{"formula": "2,2,6,6-tetramethyl-3,5-heptanedione (enol) adsorbed on α-cristobalite SiO2(101) with 4.9 single silanols per nm²", "case": "adsorbed as the whole molecule, 0.61 per square nanometre", "xc": "HSE06-D3//r2SCAN+rVV10", "remark": "the same calculation in r2SCAN+rVV10 missed its lab check", "adsorption energy (negative if bound) [eV]": -1.23}